First-principles data

* Br$_6$Li$_2$Re (space group P$\bar{3}$1m): r²SCAN (remark: not the ground state; doubtful: it includes the strain energy of another functional's geometry) ΔH$_f$ -1.16 eV atom⁻¹
* GaO$_5$SrTa (space group C2/c), +1.5% axial strain in the [010] direction: DD-RSH-CAM calculated direct band gap 6.548 eV